rhombohedral FeLaO3 in R-3c; HSE06; theoretical electronic band gap 3.73 eV
Bi2SrO6 in P-31m; HSE06; K_HSE06 83.9 GPa; HSE06 shear modulus G 39 GPa; E (HSE06) 101 GPa
CoZnBaF7 in P2_1/c; r²SCAN+U; V/N 13.2 Å³ per atom
ZnSO4·H2O in C2/c; r²SCAN+rVV10; ΔH_f -1.47 eV/atom [lab value: formation enthalpy -310.6 kcal/mol for ZnSO4(H2O) (298 K)]
Ba2SiS4 in Pnma; diffusion Monte Carlo on cohesion (with LDA's fixed nodes); DMC cohesive energy 4.801 eV/atom
MoW2Ti3B4 in Amm2; PBEsol+DMFT at 600 K with a fixed double counting, paramagnetic; theoretical paramagnetic-phase band gap from dynamical mean-field theory 0.0 eV; effective mass enhancement from dynamical mean-field theory 1.09; electronic specific heat coefficient γ per formula unit from dynamical mean-field theory 8.5 mJ/(mol K²); equal-time local moment from DMFT 1.718 Bohr magnetons; local magnetic moment at long times in dynamical mean-field theory 0.09 Bohr magnetons
YZrFe4 in F-43m; PBEsol+DMFT at 600 K with a fixed double counting, paramagnetic; theoretical paramagnetic-phase band gap from dynamical mean-field theory 0.0 eV; effective mass enhancement from dynamical mean-field theory 2.63; electronic specific heat coefficient γ per formula unit from dynamical mean-field theory 63.3 mJ/(mol K²); largest instantaneous local magnetic moment along one axis from DMFT 2.15 Bohr magnetons; DMFT long-time local moment along one axis in the paramagnetic state, maximum over sites 1.22 Bohr magnetons
TaRe in Pm-3m, (110) surface; r2SCAN; surface energy 3.46 J/m2
CrV5 in P-3m1, double counting: fixed, bands: pbesol, kelvin: 600; PBEsol+DMFT at 600 K with a fixed double counting; percentage of magnetic-ion-derived states at the poorer edge of the DMFT gap E_g, reported as 0 if E_g is zero or set by a wide band 0.00 %
FeTc3Sc2 in P6_3/mmc; r2SCAN; crystallographic density D_x 7.46 g/cm3; decomposition energy ΔE_d (compound minus competing phases) 3 meV/atom; cohesive energy 5.53 eV/atom; DOS at the Fermi level 0.76 per eV per atom
Co4LiAs12 in Im-3; r2SCAN; crystallographic density D_x 6.76 g/cm3; decomposition energy ΔE_d (compound minus competing phases) 43 meV/atom; cohesive energy 3.50 eV/atom; DOS at the Fermi level 0.41 per eV per atom
TcWLi2O6 in R3; r²SCAN+U; net magnetic moment μ 0.00 μB/atom
Zn2PdLi6 in R-3m, (21-31) surface; r2SCAN; work function 2.74 eV
Nb2CrB2 in P4/mbm; r2SCAN (remark: the magnetic order is undecided); net magnetic moment μ 0.03 μB/atom
Ni2Ta4C in Fd-3m; r2SCAN; shear modulus of elasticity 114 GPa; modulus of elasticity in tension 297 GPa
In2GeTe4 in I-4; r²SCAN+rVV10; net magnetic moment μ 0.00 μB/atom
Ti3CO in C2/c; r2SCAN; crystallographic density D_x 4.89 g/cm3; decomposition energy ΔE_d (compound minus competing phases) 70 meV/atom; cohesive energy 6.47 eV/atom; DOS at the Fermi level 0.59 per eV per atom
Tc2WHf in Fm-3m, (110) surface; r2SCAN; surface energy 2.95 J/m2
Ag3SrF6 in Cmmm; HSE06; theoretical E_g^dir 1.43 eV
Co3YB2 in P6/mmm, spin-restricted; r2SCAN; crystallographic density D_x 7.45 g/cm3; cohesive energy 5.50 eV/atom; DOS at the Fermi level 0.55 per eV per atom
Ga3Co2Y in Cmcm; r2SCAN; V/N 15.6 Å³ per atom
Li3N in P6/mmm; AFQMC on cohesion (with the RPA's size correction); E_coh (AFQMC) 2.88 eV/atom; relative correlation contribution to the cohesive energy 48 %
Ho4PdGa12 in Im-3m; r2SCAN; V/N 18.2 Å³ per atom
VHoB4 in Pbam, (110) surface; r2SCAN; surface energy 2.88 J/m2
NdFeAl4 in Pmma, no spin; r2SCAN; shear modulus of elasticity 67.8 GPa; modulus of elasticity in tension 165 GPa
ordered Ba0.5Sr0.5CaSiO4 in P-3; r2SCAN; net magnetic moment μ 0.00 μB/atom
okayamalite (Ca2SiB2O7); HSE06; theoretical E_g^dir 7.86 eV
InBiTe in P2_1/m, (100) surface; r²SCAN+rVV10; surface energy 0.21 J/m2
Cu4Mo5O17 in P-1; r²SCAN+U+rVV10; net magnetic moment μ 0.00 μB/atom
CoFe6 in R-3m, (10-10) surface; r2SCAN; surface energy 2.70 J/m2
Rh5Fe2Ge in Pbam, (010) surface; r2SCAN; surface energy 2.17 J/m2
ordered MgSiSb0.5P1.5 in C2; r2SCAN; V/N 22.8 Å³ per atom